Calculated properties

ωB97X-D3(BJ) run on gaseous SiH2I, name: iodosilyl radical finished: Hirshfeld atomic charge of Si = 0.19 e, Hirshfeld net atomic charge on each hydrogen = -0.06 e, Hirshfeld atomic charge of I = -0.07 e, Hirshfeld ρ_s(Si) = 0.75, per-atom H Hirshfeld spin population = 0.05, Hirshfeld ρ_s(I) = 0.14
r2SCAN run on wurtzite AlN alloyed with Zn and Si at 16.7% and 16.7% of the cation sites, respectively, (0001) film at -2% biaxial strain, one quasi-random Al32Zn8Si8N48 cell, single domain (remark: not checked against measurements) finished: elastic constant C11 = 422 GPa, elastic constant C12 = 164 GPa, elastic constant C13 = 110 GPa, elastic constant C33 = 438 GPa, elastic constant C44 = 105 GPa
r2SCAN+rVV10 run on Si(001)-(2×1) with SB steps having rebonded edges and H passivation away from the reaction site, reaction Si3H8(g) → Si2H5* + SiH3* (dissociative adsorption) at the two atoms of the upper terrace's last dimer (bare Si and bare Si), 4.73 nm² cell finished: Si-Si distance at the transition state (a bond that the reaction forms, shorter of two) = 2.62 Å, Si-Si distance at the transition state (a bond that the reaction forms, longer of two) = 2.88 Å, d(Si–Si) at the TS (bond cleaved) = 2.49 Å, ν_i(TS), lower bound = 145 cm-1
r2SCAN+rVV10 run on bare Ru(0001), band of the up-and-down vibration of H bonded to three Ru (mixed with the rock of CH3 bonded to O; one mode per cell) at the reacting site before the step OMe* + H* → MeOH (earlier: MeOH dissociates at a bond to H), 1.0 nm² cell (remark: not checked against measurements) finished: surface-normal component of the infrared intensity per cell = 0.2 km/mol
r2SCAN+rVV10 run on Mo_6 on TiN(111):NH, with NH in all sites of the next N layer, unreacted with the surface (remark: this method missed its lab check; rests on an intact structure that is metastable against reacting with the surface; an idealized termination) finished: energy of the heaped or upright form less the flat-lying form = -4.19 eV
PBE0-D3(BJ)/SMD//B3LYP-D4 with no outer waters run on reaction of [TiO(H2O)5]²⁺ with C5H8O2 in water to give [Ti(C5H7O2)(OH)(H2O)3]²⁺ and 2 H2O, ligand, in any protonation state: acetylacetonate (remark: not checked against measurements, and ωB97M-V/SMD's mean absolute error on binding constants is 8.1 log units) finished: log K at 25 °C = 5.6
PBEsol run on Mo_n (n = 2) on O-precovered W(110) (½ ML O in threefold hollows, 2×1 periodicity), lowest form found, including any reaction with the surface (remark: the same calculation in r2SCAN+rVV10 missed its lab check; it reacts with the surface, and a lower structure may well be missing) finished: energy released per atom when isolated adatoms aggregate into the cluster (positive if exothermic) = 1.13 eV, excess energy per atom relative to the bulk metal = 1.26 eV, cohesive energy per atom of the adsorbed cluster, including its bonding to the surface, vs. free atoms (positive = bound) = 5.86 eV
HSE06 run on cubic BP, Si on the B site (SiB) finished: shortest Si–P bond length, q = +1 = 2.15 Å, silicon displacement from the lattice site in the +1 charge state = 0.02 Å